Computed values

Compound; Symmetry; Functional; N(E) within ~0.2 eV of EF [states/eV per atom]
scandium ruthenium silver carbide Sc₂RuAgC; P4/mmm; HSE; 0.429